Simulation summary

phosphorus substituting for silicon with added hydrogen close to the interface between SiO₂ and Si(001), 3.7 Å into the Si from interface 1 / TASK (remark: one site in one model; one charge is only metastable; the same calculation in HSE06 missed its lab check) / (+2/0) charge transition level above the Si VBM: -0.07 eV